DFT results

1. monoclinic ZrO2 in P21/c, Si on Zr's site next to Si on Zr's site: PBE0 (remark: some electrons of Si_Zr–Si_Zr(-2) may be the host's own) pairing energy for Si_{Zr}′ + Si_{Zr}′ → (Si_{Zr}-Si_{Zr})′′ (positive if bound) 0.94 eV
2. ScB9N in No. 166, isolated Co impurity: DFT-r2SCAN (remark: it replaces Sc) enthalpy of solution at saturation 0.91 eV, volume change ΔV -1.2 Å³ per solute atom, magnetic moment of the solute atom 1.8 μB
3. Cd3TeS2 in No. 43, self-localized hole: r2SCAN+rVV10 (remark: no self-trapped carrier was found) trapping energy 0.00 eV
4. AgAlGe2O6 in No. 15, F_{O}, Wyckoff position 8f (0.12, 0.11, 0.69): r2SCAN with HSE06 band edges (-/+) CTL above the VBM 2.31 eV, (-/+) CTL below the CBM 0.93 eV
5. Cd4Te3Se in Pmm2: r2SCAN+rVV10 atomic volume 33.0 A^3/atom
6. Cd4Te3S in No. 31, S_{Cd}, Wyckoff position 2a (0, 0.83, 0.46): r2SCAN+rVV10 with HSE06 band edges (remark: further charges may be stable) 300 K emission peak width (FWHM) for capture of a VBM hole by the -2 charge state 0.27 eV
7. Cu2CdSiSe4 in I-42m, (001) surface, ending in half a plane of Cu over 2 Se: DFT-r2SCAN isotropic surface stress f (tensile positive) 0.1 N/m
8. Hf5NbC6(010) surface in No. 12, Hf2C2-terminated, with HfNbC2 beneath: DFT-r2SCAN workfunction 3.28 eV